Simulation summary

orthorhombic CrAl2 (No. 62), alternating spin-up and spin-down (010) planes by DFT (r2SCAN) -> N(E) within ~0.4 eV of E_F 0.447 states/eV per atom, max. atomic spin moment m_s 3.147 μ_B, energy difference ΔE relative to the ferromagnetically initialised solution -148.0 meV per Cr atom